First-principles data

[r2SCAN+rVV10] unsupported 6-cation-layer ZrO2 (001) slab cleaved from the monoclinic P21/c phase, 2×1 in-plane supercell, bare slab, 1 Zn replacing Zr plus 1 O vacancy in a 54 Å² cell, dopants in the film's middle layers (remark: not checked against measurements; the doped film is only metastable; the k-mesh can miss a band edge): ionisation energy (face with the higher vacuum level) = 8.10 eV, ionisation energy (face with the lower vacuum level) = 7.88 eV, electron affinity (face with the higher vacuum level) = 4.17 eV, electron affinity (face with the lower vacuum level) = 3.94 eV, computed band gap (counting any surface states) = 3.94 eV
[r2SCAN+rVV10] a free-standing (001) film of 6 cation layers cut from polar orthorhombic (Pca21) Hf0.5Zr0.5O2, polar axis c, Hf and Zr in alternate planes, 1×2 cell, with 2 × (OH⁻ added on the positive face and H⁺ added on the negative face), doped with 1 Ce for Hf per 53 Å² cell, dopants in the middle layers (remark: not checked against measurements; sensitive to the arrangement of H; the k-mesh can miss a band edge): ionisation energy (polarization's positive face) = 6.85 eV, ionisation energy (polarization's negative face) = 5.75 eV, electron affinity (polarization's positive face) = 4.55 eV, electron affinity (polarization's negative face) = 3.45 eV, computed band gap (counting any surface states) = 2.30 eV
[one-shot HSE06 on r2SCAN+rVV10 orbitals and geometries] 2-cation-layer free-standing (110) slab of α-PbO2-structured SnO2 (Pbcn), pristine surface, indexed using lattice parameters 4.7, 5.7 and 5.2 Å (remark: not checked against measurements; the k-mesh can miss a band edge): ionisation energy (mean of both faces) = 8.48 eV, electron affinity (mean of both faces) = 5.42 eV, computed band gap (counting any surface states) = 3.06 eV
[one-shot HSE06 on r2SCAN+rVV10 orbitals and geometries] unsupported 6-cation-layer ZrO2 (111) slab cleaved from the monoclinic P21/c phase, bare, defects per 49 Å²: 2 La on Zr and 1 V_O, dopant position: cation layer 1 (surface) (remark: not checked against measurements; the k-mesh can miss a band edge): ionisation energy (face near the dopants) = 7.16 eV, ionisation energy (far face) = 7.69 eV, electron affinity (face near the dopants) = 1.90 eV, electron affinity (far face) = 2.43 eV, computed band gap (counting any surface states) = 5.26 eV
[r2SCAN+rVV10] 6-cation-layer free-standing (001) slab of C2/m θ-Al2O3, indexed with a = 11.8 Å, b = 2.9 Å, c = 5.6 Å, clean slab biaxially strained by -2% (remark: the same calculation in HSE06 missed its lab check; the k-mesh can miss a band edge): ionisation energy (from the bulk band edge, mean of both faces) = 10.34 eV
[HSE06 on r2SCAN+rVV10 geometries] a free-standing (110) film of 2 cation layers cut from tetragonal (P42/nmc) HfO2, indexed on a 3.6 × 3.6 × 5.2 Å cell, in-plane lattice relaxed, with areas as cut, bare (remark: not checked against measurements; the film left that phase as it relaxed, and what it became depends on the search; the k-mesh can miss a band edge): ionisation energy (mean of both faces) = 9.54 eV, electron affinity (mean of both faces) = 2.75 eV, computed band gap (counting any surface states) = 6.78 eV
[r2SCAN+rVV10] a free-standing (001) film of 6 cation layers cut from antipolar orthorhombic (Pbca) Hf0.5Zr0.5O2, indexed on a 10.0 × 5.2 × 5.1 Å cell, Hf and Zr in alternate planes, with 2 × (O replaced by NH) on each face per 53 Å² cell (remark: not checked against measurements; sensitive to the arrangement of H; the k-mesh can miss a band edge): ionisation energy (mean of both faces) = 6.51 eV, electron affinity (mean of both faces) = 2.78 eV, computed band gap (counting any surface states) = 3.74 eV
[r2SCAN+rVV10] unsupported 6-cation-layer ZrO2 (-111) slab cleaved from the monoclinic P21/c phase, without passivation, 1 Ta and 1 N on Zr and O sites respectively, in a 44 Å² cell, dopants in the subsurface cation layer (remark: not checked against measurements; the k-mesh can miss a band edge): ionisation energy (face near the dopants) = 6.86 eV, ionisation energy (far face) = 6.74 eV, electron affinity (face near the dopants) = 3.06 eV, electron affinity (far face) = 2.94 eV, computed band gap (counting any surface states) = 3.80 eV
[r2SCAN+rVV10] freestanding ZrO2 membrane with (101) faces and 6 cation layers, derived from the tetragonal P42/nmc polymorph, orientation given for a 3.6 × 3.6 × 5.2 Å bulk cell, uncapped, dysprosium doping in the outermost cation plane, 2 Dy in place of Zr with 1 oxygen vacancy per 45 Å² cell (remark: not checked against measurements; the k-mesh can miss a band edge; 4f levels left out): ionisation energy (face near the dopants) = 6.58 eV, ionisation energy (far face) = 7.03 eV, electron affinity (face near the dopants) = 2.43 eV, electron affinity (far face) = 2.89 eV, computed band gap (counting any surface states) = 4.14 eV
[one-shot HSE06 on r2SCAN+rVV10 orbitals and geometries] freestanding (111)-oriented HfO2 thin film 6 cation layers thick, cut from the ferroelectric orthorhombic Pca2_1 phase, polar axis c, with 1 × (OH⁻ added on the positive face and H⁺ added on the negative face), doped with 1 Ti for Hf per 45 Å² cell, dopants in the outermost cation layer at the polarization's negative face (remark: not checked against measurements; sensitive to the arrangement of H; the k-mesh can miss a band edge): ionisation energy (polarization's positive face) = 7.29 eV, ionisation energy (polarization's negative face) = 6.84 eV, electron affinity (polarization's positive face) = 2.61 eV, electron affinity (polarization's negative face) = 2.17 eV, computed band gap (counting any surface states) = 4.67 eV
[HSE06 on r2SCAN+rVV10 geometries] 2-cation-layer free-standing (001) slab of α-PbO2-structured TiO2 (Pbcn), pristine surface, indexed using lattice parameters 4.5, 5.5 and 4.9 Å (remark: not checked against measurements; the film left that phase as it relaxed, and what it became depends on the search; the k-mesh can miss a band edge): ionisation energy (mean of both faces) = 9.77 eV, electron affinity (mean of both faces) = 4.83 eV, computed band gap (counting any surface states) = 4.94 eV
[one-shot HSE06 on r2SCAN+rVV10 orbitals and geometries] freestanding (100) film of cubic-phase CeO2 (fluorite, space group Fm-3m) with a thickness of 6 cation layers, 1 O replaced by 2 Cl apiece on each surface per 29 Å² cell (remark: not checked against measurements; the k-mesh can miss a band edge): ionisation energy (mean of both faces) = 8.70 eV
[one-shot HSE06 on r2SCAN+rVV10 orbitals and geometries] freestanding (001)-oriented ZrO2 thin film 6 cation layers thick, cut from the ferroelectric orthorhombic Pca2_1 phase, [001] polar axis, 1×2 in-plane cell, 2 × (OH⁻ added to the positive side, H⁺ to the negative side), 1 × Zr→Mg substitution and 1 × O vacancy in each 53 Å² cell, dopants at mid-thickness (remark: not checked against measurements; the doped film is only metastable; sensitive to the arrangement of H; the k-mesh can miss a band edge): ionisation energy (polarization's positive face) = 7.36 eV, ionisation energy (polarization's negative face) = 7.83 eV, electron affinity (polarization's positive face) = 2.13 eV, electron affinity (polarization's negative face) = 2.61 eV, computed band gap (counting any surface states) = 5.23 eV
[one-shot HSE06 on r2SCAN+rVV10 orbitals and geometries] unsupported 6-cation-layer Hf0.5Zr0.5O2 (001) slab cleaved from the monoclinic P21/c phase, Hf–Zr plane-alternated film, 2×1 periodicity, bare, 2 In_Hf and 1 V_O per cell of area 53 Å², dopants in the second cation layer on the lower-vacuum-level side of the undoped film (remark: not checked against measurements; includes a lasting rearrangement of the host; the k-mesh can miss a band edge): ionisation energy (face with the higher vacuum level before doping) = 8.78 eV, ionisation energy (face with the lower vacuum level before doping) = 8.66 eV, electron affinity (face with the higher vacuum level before doping) = 4.05 eV, electron affinity (face with the lower vacuum level before doping) = 3.93 eV, computed band gap (counting any surface states) = 4.73 eV
[one-shot HSE06 on r2SCAN+rVV10 orbitals and geometries] a free-standing (001) film of 2 cation layers cut from tetragonal (P42/nmc) ZrO2, indexed on a 3.6 × 3.6 × 5.2 Å cell, with 2 H2O taken up on each face per 26 Å² cell (remark: this method missed its lab check; it may have no barrier to the lower form; sensitive to the arrangement of H; only metastable; the k-mesh can miss a band edge): ionisation energy (from the bulk band edge, face with the higher vacuum level) = 6.85 eV, ionisation energy (from the bulk band edge, face with the lower vacuum level) = 6.23 eV
[one-shot HSE06 on r2SCAN+rVV10 orbitals and geometries] freestanding (010)-oriented ZrO2 thin film 6 cation layers thick, cut from the ferroelectric orthorhombic Pca2_1 phase, polarization along c, 2×1 supercell, unpassivated, 1 Ti on Zr sites per 54 Å², in the central layers (remark: not checked against measurements; the k-mesh can miss a band edge): ionisation energy (face with the higher vacuum level) = 8.79 eV, ionisation energy (face with the lower vacuum level) = 8.60 eV, electron affinity (face with the higher vacuum level) = 3.83 eV, electron affinity (face with the lower vacuum level) = 3.64 eV, computed band gap (counting any surface states) = 4.96 eV